Calculated properties

Calculations on the reaction MoF6 → MoF5* + F* at a full inhibitor layer of acetylacetone (enol) (bound by Hacac → C5H7O2* + ½ H2; 3.4 per nm²) on clean TiN (100) facet (cell footprint 1.78 nm², gas pressure set to 10 Pa) with transition-state theory on rev-vdW-DF2//r2SCAN+rVV10 (remark: not checked against measurements; a product has no bond to the surface, and might desorb; each molecule is taken to wait as the bound ion; from a constrained structure, not a true saddle; its electronic state is in doubt; the top may be a constrained point on the way into the layer; with estimated vibrations) yield a log10 of the reverse rate constant in s⁻¹ (400 °C) of -1.4. Calculations on the reaction Hf(NMe2)4 → C8H23HfN4* + H* (by C-H scission; Hf(NMe2)4 = tetrakis(dimethylamido)hafnium) at a full inhibitor layer of methanethiol (bound by MeSH → CH3S* + ½ H2; 6.1 per nm²), less one molecule per cell, on bare Cu(111) (1.48 nm² cell, gas at 10 Pa) with transition-state theory on optB88-vdW//r2SCAN+rVV10 (remark: not checked against measurements; a product has no bond to the surface, and might desorb; the inhibitors move aside, over an unknown barrier; with estimated vibrations) yield a log10 of the reverse rate constant in s⁻¹ (250 °C) of 11.4. With transition-state theory on optB88-vdW//r2SCAN+rVV10, we obtain for the reaction C3H7Si* → C3H7* + Si* at a full inhibitor layer of trichloro(propyl)silane (bound by Si(nPr)Cl3 → SiC3H7* + 3 Cl*; 1.3 per nm²) on bare (110) face of tungsten (in-plane cell area 1.48 nm²) (remark: r2SCAN+rVV10 missed its lab check on layers' densities and losses; the products may lie far above their lowest places) a log10 of the reverse rate constant in s⁻¹ (250 °C) of 11.2. Calculations on the reaction O-H* + Ru(acac)3 → O-Ru(acac)2* + Hacac (Ru(acac)3 = tris(acetylacetonato)ruthenium) at a full inhibitor layer of acetic acid (bound by AcOH + OH* → C2H3O2* + H2O; 0.7 per nm²) on methylated a-SiO2 (SiOCH model) with 2.8 Si-CH3 and 1.4 OH per nm² (cell footprint 1.45 nm², gas pressure set to 10 Pa) with transition-state theory on rev-vdW-DF2//r2SCAN+rVV10 (remark: not checked against measurements; one patch of a glass that a learned potential made; the slab may have a lower form; with estimated vibrations) yield a log10 of the reverse rate constant in s⁻¹ (250 °C) of 2.2, a Arrhenius activation energy of desorption of the gaseous product (250 °C) of 1.15 eV, a log10 of the rate constant of desorption of the gaseous product in s⁻¹ (250 °C) of 6.7 and a log10 of the reaction probability per collision (250 °C) of -23.2. Calculations on the reaction N-H* + MoCl5 → N-MoCl4* + HCl at a full inhibitor layer of pinacolborane (bound by HBpin + H* → BC6H12O2* + H2; 1.7 per nm²) on a-Si3N4 slab terminated by NH2 (4.3 nm⁻²) and NH (4.3 nm⁻²) (cell footprint 1.16 nm², gas pressure set to 10 Pa) with transition-state theory on rev-vdW-DF2//r2SCAN+rVV10 (remark: not checked against measurements; its edge-sharing tetrahedra may be unusually reactive; one patch of a glass that a learned potential made; other bonds change too; the slab has a lower form; with estimated vibrations) yield a log10 of the reverse rate constant in s⁻¹ (400 °C) of 6.1. With transition-state theory on r2SCAN+rVV10, we obtain for the reaction O-H* + Hf(NO3)4 → O-Hf(NO3)3* + HNO3 on a-Al2O3 with an OH site density of 7.2 sites/nm² (cell footprint 1.11 nm², gas pressure set to 10 Pa) (remark: this method missed its lab check on sticking probabilities; one patch of a glass that a learned potential made; other bonds change too; the slab has a lower form) a log10 of the reverse rate constant in s⁻¹ (250 °C) of 10.7 and a log10 of the reaction probability per collision (250 °C) of 0.0. With transition-state theory on r2SCAN+rVV10, we obtain for the reaction O-H* + Hf(OtBu)4 → O-Hf(OtBu)3* + tBuOH (Hf(OtBu)4 = tetrakis(tert-butoxo)hafnium) at a full inhibitor layer of butanethiol (bound by BuSH + OH* → C4H9S* + H2O; 3.3 per nm²) on a-HfO2 with an OH site density of 6.7 sites/nm² (cell footprint 1.19 nm², gas pressure set to 10 Pa) (remark: not checked against measurements; a surface atom is drawn up, over an unknown barrier; an unconfirmed saddle; one patch of a glass that a learned potential made; with estimated vibrations) a log10 of the reverse rate constant in s⁻¹ (250 °C) of 9.9 and a log10 of the reaction probability per collision (250 °C) of -16.1. Calculations on the reaction [C2H5O]* + MoO2Cl2 → Cl* + [C2H5O]MoO2Cl at a full inhibitor layer of ethanol (bound by EtOH → C2H5O* + H*; 5.1 per nm²) on clean (001) surface of C54-type TiSi2 (cell footprint 1.57 nm², gas pressure set to 10 Pa) with transition-state theory on r2SCAN+rVV10 (remark: not checked against measurements; from a constrained structure, not a true saddle; other bonds change too; the slab has a lower form; the top may be a constrained point on the way into the layer; with estimated vibrations) yield a log10 of the reverse rate constant in s⁻¹ (400 °C) of 8.0. With transition-state theory on optB88-vdW//r2SCAN+rVV10, we obtain for the reaction Ru(EtCp)2 → C14H17Ru* + H* (by C-H scission; Ru(EtCp)2 = bis(ethylcyclopentadienyl)ruthenium) at a full inhibitor layer of aniline (bound by aniline → C6H6N* + ½ H2; 2.6 per nm²) on bare (110) face of molybdenum (cell footprint 1.54 nm², gas pressure set to 10 Pa) (remark: not checked against measurements; a product has no bond to the surface, and might desorb; an unconfirmed saddle; other bonds change too; with estimated vibrations) a log10 of the reverse rate constant in s⁻¹ (250 °C) of -1.6. With transition-state theory on r2SCAN+rVV10, we obtain for the reaction Hf(NO3)4 → HfN4O12* (with its ring open) at a full inhibitor layer of acetic acid (bound by AcOH → C2H3O2* + ½ H2; 7.6 per nm²), less one molecule per cell, on bare (0001) face of ruthenium (cell footprint 1.57 nm², gas pressure set to 10 Pa) (remark: not checked against measurements; from a constrained structure, not a true saddle; the top may be a constrained point on the way into the layer; with estimated vibrations) a log10 of the reverse rate constant in s⁻¹ (250 °C) of -6.1 and a log10 of the reaction probability per collision (250 °C) of -1.7. Calculations on the reaction [C2H5O]* + MoO2Cl2 → Cl* + [C2H5O]MoO2Cl at a full inhibitor layer of ethanol (bound by EtOH → C2H5O* + ½ H2; 5.4 per nm²) on bare (0001) face of cobalt (cell footprint 1.47 nm², gas pressure set to 10 Pa) with transition-state theory on optB88-vdW//r2SCAN+rVV10 (remark: not checked against measurements; from a constrained structure, not a true saddle; the top may be a constrained point on the way into the layer; with estimated vibrations) yield a log10 of the reverse rate constant in s⁻¹ (400 °C) of 4.0 and a log10 of the reaction probability per collision (400 °C) of -2.7. Calculations on the reaction MoF6 → MoF4* + F* + F* (in which further bonds part too) on clean TiC (100) facet (cell footprint 1.21 nm², gas pressure set to 10 Pa) with transition-state theory on optB88-vdW//r2SCAN+rVV10 (remark: r2SCAN+rVV10 missed its lab check on sticking probabilities; a lower path may exist; other bonds change too; the saddle covers only part of the step; the saddle may be that of another motion) yield a log10 of the reverse rate constant in s⁻¹ (250 °C) of 6.8 and a log10 of the reaction probability per collision (250 °C) of 0.0. Calculations on the reaction Si-H* + MoOF4 → Si-F* + MoHOF3 on Si(100)-(2×1) with two H per dimer, one on each dimer atom (cell footprint 1.18 nm², gas pressure set to 10 Pa) with transition-state theory on HSE06-D3(BJ)//r2SCAN+rVV10 (remark: r2SCAN+rVV10 missed its lab check on sticking probabilities) yield a log10 of the reverse rate constant in s⁻¹ (250 °C) of 3.6 and a log10 of the reaction probability per collision (250 °C) of -9.4. Calculations on the reaction HfCl4 → HfCl3* + Cl* at a full inhibitor layer of aniline (bound by aniline + OH* → C6H6N* + H2O; 3.6 per nm²) on native cobalt oxide, modelled as wurtzite CoO(0001) with 5.7 bridging OH/nm² (cell footprint 1.40 nm², gas pressure set to 10 Pa) with transition-state theory on rev-vdW-DF2//r2SCAN+rVV10 (remark: not checked against measurements; from a constrained structure, not a true saddle; its electronic state is in doubt; other bonds change too; the constraint may raise the top; this method nearly closes the oxide's gap; with estimated vibrations) yield a log10 of the reverse rate constant in s⁻¹ (250 °C) of 3.5. Calculations on the reaction Ru(cymene)(chd) → Ru(cymene)* + chd (with one of the surface's OH pulled off it and onto the Ru in the product's settled form; Ru(cymene)(chd) = (1,3-cyclohexadiene)(p-cymene)ruthenium) on OH-covered Cu2O(100) (5.6 bridging OH per nm²), a model for native Cu oxide (cell footprint 1.43 nm², gas pressure set to 10 Pa) with transition-state theory on optB88-vdW//r2SCAN+rVV10 (remark: r2SCAN+rVV10 missed its lab check on sticking probabilities; a higher saddle may lie on the way; a lower path may exist; the saddle may be that of another motion; with estimated vibrations) yield a log10 of the reverse rate constant in s⁻¹ (250 °C) of 2.4 and a log10 of the reaction probability per collision (250 °C) of -17.4.